Calculations on AlN (space group P63mc) doped with 1.3×10²¹ cm⁻³ Pb (2.78% of the Al sublattice) (non-SOC calculation, ordered array of neutral impurities, host at its undoped r2SCAN lattice constants) with TASK on r2SCAN geometries (remark: not checked against measurements) yield a mean energy of the minority-spin Pb p level in the conduction band (above the valence band edge) of 6.50 eV, a bottom of the minority-spin Pb p level in the conduction band (above the valence band edge) of 6.26 eV, a top of the minority-spin Pb p level in the conduction band (above the valence band edge) of 6.71 eV, a filling of the minority-spin Pb p level in the conduction band of 0.0 % and a share on Pb of the minority-spin Pb p level in the conduction band of 29 %.